Computed values

r2SCAN+U+rVV10 predicts that Co₃O₄ (space group No. 12) has a magnetization M of 0.00 μB per atom.
r2SCAN predicts that HfCaO₃ (space group No. 105) has a magnetization M of 0.00 μB per atom.
r2SCAN predicts that TiAl₂N₄H₂ (space group No. 166) has a magnetization M of 0.00 μB per atom.
r2SCAN predicts that GaIrMg₂ (space group No. 194) has a magnetization M of 0.00 μB per atom.
r2SCAN predicts that Ga₈Cu₃Mg₃ (space group No. 71) has a magnetization M of 0.00 μB per atom.
rev-vdW-DF2 predicts that Cu₂SeBr (space group No. 160) has a magnetization M of 0.00 μB per atom.
r2SCAN gives Li8Sr (space group I4/mmm) a magnetization M of 0.00 μB per atom.
r2SCAN gives V3MoC3 (space group I-43m) a magnetization M of 0.00 μB per atom.